Computed values

near-interface oxygen vacancy in a-HfO$_2$/a-InGa$_3$Zn$_2$O$_8$, site in the amorphous HfO$_2$ film, 5.8 Å off interface 1, CN = 4 (Hf) by r2SCAN meta-GGA (remark: one site in one model; shallow levels aren't counted; a lower structure may be missing) -> stable charge state across the a-InGa$_3$Zn$_2$O$_8$ band gap 2 e
near-interface oxygen vacancy in a-Al$_2$O$_3$/a-InGa$_3$Zn$_2$O$_8$, site in the amorphous Al$_2$O$_3$ film, 0.7 Å off interface 1, CN = 3 (Al) by TASK (remark: one site in one model; shallow levels aren't counted; a lower structure may be missing) -> stable charge state across the a-InGa$_3$Zn$_2$O$_8$ band gap 2 e